With GGA-PBE, we obtain for beta-Ge3N4 [P63/m] (+1% biaxial strain in the (0001) plane) a strain normal to the (0001) plane of -0.413 %.

Calculations on ScIn4GaN6 [P3m1] (+0.5% biaxial strain in the (0001) plane) with LDA yield a strain normal to the (0001) plane of -0.475 %.

With GGA-PBE, we obtain for ordered Ga0.75Al0.25N [R-3m] (-0.75% equibiaxial strain in (0001)) a strain normal to the (0001) plane of 0.211 %.

With GGA-PBEsol, we obtain for In2GaSb3 [P3m1] (+2% equibiaxial strain in (0001)) a strain normal to the (0001) plane of -1.197 %.

Calculations on ZrTa8AlC6 [P-6m2] (+1.6% equibiaxial strain in (0001)) with GGA-PBEsol yield a strain normal to the (0001) plane of -1.072 %.

Calculations on CaCu5-type LaNi5 [P6/mmm] (-0.5% biaxial strain in the (0001) plane) with GGA-PBEsol yield a strain normal to the (0001) plane of 0.362 %.

With r²SCAN, we obtain for SnSi5 [P3m1] (+1.2% equibiaxial strain in (0001)) a strain normal to the (0001) plane of -0.468 %.

With GGA-PBEsol, we obtain for MoCoAl10 [R-3] (+2.4% equibiaxial strain in (0001)) a strain normal to the (0001) plane of -1.512 %.

Calculations on MnNbAs2 [P-3m1] (-2% equibiaxial strain in (0001)) with GGA-PBEsol yield a strain normal to the (0001) plane of 2.146 %.

Calculations on In3Ga5Te3Se5 [P3m1] (-3% biaxial strain in the (0001) plane) with PBE+D3(BJ) yield a strain normal to the (0001) plane of 1.826 %.

With GGA-PBEsol, we obtain for Fe4GeSi3 [R3] (+2% biaxial strain in the (0001) plane) a strain normal to the (0001) plane of -1.186 %.

Calculations on WIr3O8 [R-3] (+2.4% biaxial strain in the (0001) plane) with GGA-PBEsol yield a strain normal to the (0001) plane of -3.734 %.

Calculations on Ge15Si [P3m1] (+1.2% biaxial strain in the (0001) plane) with GGA-PBE yield a strain normal to the (0001) plane of -0.488 %.

With LDA, we obtain for Y3C2Br [P-3m1] (+0.75% equibiaxial strain in (0001)) a strain normal to the (0001) plane of -0.450 %.

Calculations on W2Mo2S3Se5 [P3m1] (-0.8% equibiaxial strain in (0001)) with PBE+D3(BJ) yield a strain normal to the (0001) plane of 0.288 %.

Calculations on Cu4AlGa3O8 [P-3m1] (-2.4% equibiaxial strain in (0001)) with GGA-PBE yield a strain normal to the (0001) plane of 0.933 %.

Calculations on 2H-silver gallate (-2.4% equibiaxial strain in (0001)) with GGA-PBE yield a strain normal to the (0001) plane of 0.858 %.

With PBE+D3(BJ), we obtain for BiSb7Te12 [R3m] (-1% equibiaxial strain in (0001)) a strain normal to the (0001) plane of 1.077 %.

Calculations on wurtzite gallium monoarsenide [P63mc] (+0.75% equibiaxial strain in (0001)) with GGA-PBEsol yield a strain normal to the (0001) plane of -0.306 %.

Calculations on TiBiFe2O6 [R3] (+3% equibiaxial strain in (0001)) with GGA-PBEsol yield a strain normal to the (0001) plane of -3.754 %.

Calculations on Al2AsSb [R3m] (+1.5% biaxial strain in the (0001) plane) with LDA yield a strain normal to the (0001) plane of -0.812 %.

With rVV10, we obtain for MoSTe [P3m1] (-1% equibiaxial strain in (0001)) a strain normal to the (0001) plane of 0.605 %.

With r²SCAN, we obtain for Nb5MoC3N3 [P3m1] (-1.5% equibiaxial strain in (0001)) a strain normal to the (0001) plane of 0.817 %.

With PBE+D3(BJ), we obtain for In3GaTeSe3 [P3m1] (+2.4% biaxial strain in the (0001) plane) a strain normal to the (0001) plane of -1.998 %.

With GGA-PBE, we obtain for manganous oxide (MnO) [R-3m] (-1% equibiaxial strain in (0001)) a strain normal to the (0001) plane of 1.053 %.

Calculations on hcp titanium (+0.8% equibiaxial strain in (0001)) with GGA-PBEsol yield a strain normal to the (0001) plane of -0.691 %.

Calculations on Ga4SeS3 [P3m1] (+0.5% biaxial strain in the (0001) plane) with PBE+D3(BJ) yield a strain normal to the (0001) plane of -0.209 %.

Calculations on Hf2ZrNbS8 [P-3m1] (-1% equibiaxial strain in (0001)) with PBE+D3(BJ) yield a strain normal to the (0001) plane of 0.335 %.

Calculations on ordered AlP0.5As0.5 [R3m] (-1.5% equibiaxial strain in (0001)) with GGA-PBEsol yield a strain normal to the (0001) plane of 0.844 %.

With GGA-PBE, we obtain for wurtzite zinc monoxide [P63mc] (+1.5% equibiaxial strain in (0001)) a strain normal to the (0001) plane of -1.407 %.

With PBE+D3(BJ), we obtain for 2H beta-gallium monoselenide (+1% equibiaxial strain in (0001)) a strain normal to the (0001) plane of -0.592 %.

With r2SCAN+D3(BJ), we obtain for MoReS2Se2 [P-6m2] (+0.5% equibiaxial strain in (0001)) a strain normal to the (0001) plane of -0.475 %.